Simulation summary

Task: estimate the DFT (r2SCAN) result for the recoil ejection of F from the surface of AlN(0001), with three F for every four top Al atoms (kick along the outward normal to the F atom, which has 1 F-Al bond to the surface and is outermost, 1.00 nm² cell at 0 K) (remark: on a coarse k-mesh that may miss the band edges).
Answer: calculated slab band gap before the recoil 3.96 eV

Q: What does DFT (r2SCAN) give for the recoil ejection of O from the surface of aminated monoclinic HfO$_2$(001) with 3.8 bridging NH$_2$ and 3.8 bridging OH per nm² (momentum imparted along the outward normal to O lying 1.25 Å below the uppermost atom and held to the surface by 2 O-Hf bonds, 1.06 nm² surface cell at 0 K) (remark: on a coarse k-mesh that may miss the band edges)?
A: The calculated slab band gap before the recoil is 4.31 eV.

Task: estimate the DFT (r2SCAN) result for the recoil ejection of SiBr from the surface of (100) face of silicon, 2×1 reconstructed and covered with one hydrogen per dimer atom, after 6.8 hydrogen atoms per square nanometer are swapped for bromine (entire SiBr fragment knocked perpendicularly away from the surface, initially held by 3 Si–Si bonds with its Si atom 2.10 Å lower than the highest atom, lateral cell area 1.18 nm², 0 K) (remark: on a coarse k-mesh that may miss the band edges).
Answer: calculated slab band gap before the recoil 1.52 eV

Task: estimate the DFT (r2SCAN) result for the recoil ejection of Cl from the surface of bare buckled-dimer Ge(100)-p(2×2) + Cl (1.6 nm⁻²) (T = 0 K, cell area A = 1.28 nm², outward recoil ⊥ surface, outermost Cl bound to 1 surface Ge) (remark: on a coarse k-mesh that may miss the band edges).
Answer: calculated slab band gap before the recoil 0.60 eV